Crystal & Symmetry & Case & Method & Result \\
\hline
Au1 Ge1 La2 & P4/mmm, tetragonal & - & MACE-MPA-0 (machine-learned potential) & shear modulus (Hill average) 8.76 GPa; Young's modulus (Hill average) 25.11 GPa; elastic constant C11 66.25 GPa; elastic constant C12 62.34 GPa; elastic constant C13 56.02 GPa; elastic constant C33 75.46 GPa \\
ordered Hg$_{0.2}$Zn$_{0.8}$S$_{0.2}$Te$_{0.8}$ & R3m, rhombohedral & (11$\bar{2}$0) slab, 8.5 Å film & HSE06 & calculated band gap 2.22 eV \\
C1 N2 Ti3 & P2$_1$/m, monoclinic & Si$_{C}$ defect, 1 in 4 & HSE06 & substitution energy 4.86 eV \\
CsTl2NbTe4 & I-42m & (100) surface, 12.3 Å film & r²SCAN & ionization energy 5.30 eV \\